DFT results

We ran r2SCAN meta-GGA on the Ru3Tc(20-21) surface (P6_3/mmc) and found that its work function is 4.88 eV.
We ran r2SCAN meta-GGA on maghrebite (MgAl2(AsO4)2(OH)2·8H2O) and found that its formation energy is -1.50 eV per atom.
When the ReTiCa2O6(011) surface (P2_1/c) is calculated with r2SCAN meta-GGA, the surface energy is 1.52 J/m².
We ran r2SCAN meta-GGA on RuSr2O5 (P2_1/c) and found that its formation energy is -2.14 eV per atom.
When Ca2SCl2 (R-3m) is calculated with r2SCAN+rVV10, the net magnetic moment is 0.00 μB per atom.
When CaSn2 (P63/mmc) is calculated with r2SCAN+rVV10, the formation energy is -0.47 eV per atom.
When Pd3Ni2Co11 (Pm-3m) is calculated with r2SCAN meta-GGA, the density is 9.46 g/cm³, the energy above competing phases is 138 meV/atom, the cohesive energy is 4.48 eV/atom and the states at Fermi level is 0.77 per eV per atom.
When fluorite CaF2 is calculated with diffusion Monte Carlo on cohesion (with LDA's fixed nodes, against r2SCAN), the correction by diffusion Monte Carlo to the cohesive energy is -0.09 eV per atom.
We ran r2SCAN meta-GGA on Ta2MoN5 (Cmcm) (remark: the magnetic order is undecided) and found that its largest atomic moment is 0.41 μB, its magnetisation is 0.00 T, its size of the spin polarisation at Fermi level is 0.00 % and its lead of parallel spins over the best other order is -3 meV per magnetic atom.
We ran r2SCAN meta-GGA on PbHfF6 (Cmme) and found that its net magnetic moment is 0.00 μB per atom.
We ran r2SCAN+rVV10 on WMnZn2S6 (P-3) and found that its density is 4.88 g/cm³, its energy above competing phases is 83 meV/atom, its cohesive energy is 4.19 eV/atom and its states at Fermi level is 0.14 per eV per atom.
When LaHf4Mo2 (Cmmm) is calculated with r2SCAN meta-GGA, the volume is 21.8 Å³ per atom.
When Mn3VC (Pm-3m) is calculated with r2SCAN meta-GGA, the largest atomic moment is 2.82 μB, the magnetisation is 1.17 T and the size of the spin polarisation at Fermi level is 14 %.
When FeSi3 (Imma) is calculated with r2SCAN meta-GGA, the volume is 13.3 Å³ per atom.
When SrSb2Te4 (P-3m1) is calculated with r2SCAN meta-GGA, the formation energy is -0.65 eV per atom.
When MoNb2Te4 (P2_1/m) is calculated with r2SCAN+rVV10, the formation energy is -0.30 eV per atom.